DFT results

Compound & Symmetry & System & Method & Mean atomic volume [Å3/atom] \\
\hline
Al2GaN2As & P3m1 & - & SCAN & 13.7 \\
Hg$_2$MgSe$_4$Zn & P$\bar{4}$2m & - & r²SCAN & 26.9 \\
Ag$_2$B$_2$SeTe$_3$ & C2 & - & MACE-MPA-0 (machine-learned potential) & 23.4 \\
cubic perovskite BaMoO3 & Pm-3m & -2% uniaxial strain along [111] & HSE12s+SOC & 12.8 \\